Computed values

HSE06 hybrid DFT run on ThSF2 (Pmmn) (remark: doubtful: it includes the strain energy of another functional's geometry) finished: formation enthalpy = -3.5 eV atom⁻¹
rev-vdW-DF2 run on LaPdAl (P-6m2) finished: average DOS within approximately ±0.2 eV of the Fermi level = 0.862 states/eV per atom, Fermi velocity averaged over the Fermi surface = 4.207 10⁵ m/s
DFT (PBEsol) run on ordered In0.25Al0.75As0.25Sb0.75 (P3m1), with the lattice vectors of GaAl3AsSb3 finished: calculated Eg^dir = 0.403 eV
r2SCAN meta-GGA run on SnSi2 (Pmna) finished: unit-cell parameter a = 4.036 Å, length of lattice vector b = 12.55 Å, cell parameter along the c axis = 5.716 Å, crystallographic density Dx = 4.011 g cm⁻³, mean NN distance = 2.440 Å, min. Sn–1NN distance = 2.585 Å